Task: estimate the r2SCAN+SOC result for the (001) surface of CuGaOS (P21/c) (5.9 Å film).
Answer: electron affinity 3.6 eV

Q: What does HSE06 give for Bi2Ge3O9 (P6_3/m, #176)?
A: The formation energy is -1.5 eV/atom.

Q: What does r2SCAN+rVV10 give for Pd substituting for Bi (site 2 of 2) in SrBi2O4 (C2/m) (12.5% Pd)?
A: The net spin moment of the cell is 1 μB and the largest spin moment on one atom is 0.396 μB.

Task: estimate the r2SCAN result for TiRu3Al2 (P-3m1, #164).
Answer: volume 14 Å³/atom

Task: estimate the PBEsol result for a neutral Ti vacancy (site 1 of 2) in Ti2Mn2Rh2GaAl (P-4m2) (32-atom cell).
Answer: density of states within about 0.4 eV of the Fermi level 0.647 states/eV per atom, spin polarisation near the Fermi level -20.41 %, net spin moment of the cell 11.48 μB and largest spin moment on one atom 3.090 μB

Q: What does HSE06 give for a neutral In-on-Ag antisite (site 2 of 3) in AuAg5In2 (Pbam) (32-atom cell)?
A: The density of states within about 0.4 eV of the Fermi level is 0.256 states/eV per atom.

Q: What does r2SCAN give for a Sb_Ge center in Fe2AlGe (Fm-3m, #225) (1 out of 8) (remark: doubtful)?
A: The net spin moment of the cell is 0.935 μB.

Q: What does TM give for a Ru_Nb center in Mg2ScNbO6 (R3, #146) (1 out of 4)?
A: The computed gap between filled and empty levels is 1.192 eV.

Task: estimate the PET-OMat-S (machine-learned potential) result for Rh2Pt (Pnma).
Answer: formation energy 0.0 eV/atom

Task: estimate the r2SCAN result for La12AgAl3 (P4/mmm, #123).
Answer: lattice constant a 4.986 Å and lattice constant c 19.94 Å

Task: estimate the HSE12s result for a SbAlTe3(010) slab (P2_1/m, #11) (t_film = 8.1 Å).
Answer: computed band gap 1.7 eV

Q: What does r2SCAN give for an ordered Hf0.5Zr0.5AsS(100) slab (Imm2, #44) (t_film = 7.1 Å)?
A: The work function is 4.2 eV.

Q: What does r2SCAN+D3(BJ) give for a nanosheet of ordered W0.6Mo0.4S1.4Se0.6 (Cm, #8) (1-layer-thick film)?
A: The cleavage energy is 0.5 J/m2.

Q: What does r2SCAN+D3(BJ)-ATM+SOC give for a P_Bi^{×} center in Ga2PBi (I-42d, #122) (relative to the pure elements, supercell of 32 atoms) (remark: doubtful: it includes the strain energy of another functional's geometry)?
A: The formation energy is -0.5 eV.

Q: What does PBEsol give for a LaRhIn2(001) slab (Cmcm, #63) (t_film = 7.9 Å)?
A: The work function is 3.9 eV.

Q: What does optPBE-vdW give for a FrZnBi(11-20) slab (P-6m2, #187) (t_film = 11.7 Å)?
A: The ionization energy is 3.5 eV.